Calculated properties

formula	space group	system	functional	remark	result
BaAg2SnS2Se2	C2	(100) surface, 12.3 Å film	mBEEF	-	electron affinity χ 4.07 eV
(10-10)-oriented trigonal AlCu2FeO4 surface	P-3m1	4.9 Å thin film	r2SCAN+rVV10	doubtful: it includes the strain energy of another functional's geometry	surface energy σ 1.05 J m⁻²
V7SiAl4C4	C2/m	close pair	HSE06	doubtful: it includes the strain energy of another functional's geometry	pair association energy (negative favors association) -0.066 eV
rhombohedral BaNiSn2	R-3m	-	PET-OMat-S (machine-learned potential)	-	heat of formation -0.46 eV per atom
hexagonal Ag2Au3Bi3	P63/mcm	Ag_Au^{×}, 32 atoms per supercell, pure elements as reference	MACE-MPA-0 (machine-learned potential)	-	formation energy 0.19 eV
Ga5AlPSb5	P1	-	HSE06	-	calculated maximum bandgap in the neighbourhood of the Fermi energy 0.304 eV; calculated energy of the lowest unoccupied state relative to the highest occupied state 0.304 eV
(10-10)-oriented hexagonal PbYbZn surface	P63mc	8.1 Å thin film	GAM	-	density of states within about 0.2 eV of the Fermi energy 0.619 states/eV per atom
(101)-oriented tetragonal Co2CuZr2 surface	P4/mbm	12.2 Å thin film	r2SCAN	-	vacuum work function 3.47 eV